First-principles data

Within r2SCAN+rVV10, BaAu2SnS4 [I222] is found to have an average on-site force constant of Ba of 45 N/m, an average on-site force constant of Au of 118 N/m, an average on-site force constant of Sn of 221 N/m and an average on-site force constant of S of 131 N/m.
Within r²SCAN, rock-salt TiN [Fm-3m] (at 300 K) is found to have a median mean free path of heat carriers of 270 nm, a κ-weighted median phonon speed of 4.8 km/s and a median heat-carrier lifetime of 51 ps.
alpha-copper iodate was studied in r2SCAN and HSE06, where its band center of the strongest IR absorption equals 715 cm-1, its integrated IR intensity (strongest peak) equals 1254 km/mol, its ΣI_IR equals 5621 km/mol and its largest ω_LO among the polar modes equals 826 cm-1.
Within r²SCAN, tetragonal barium titanium oxide [P4mm] is found to have a percent expansion of the a axis for 1% volume expansion of 0.12 and a percentage lattice strain Δc/c at 1% volume dilatation of 0.77.